Calculated properties

Calculations on Cu substituting for Nb in NbS (P3m1) (1 in 18) with DFT-r2SCAN yield an a-axis lattice constant of 3.299 Å, a c-axis lattice parameter of 3.318 Å, a mean dopant-site bond length (CN = 6) of 2.532 Å and a relative change in volume per atom of 0.070 %.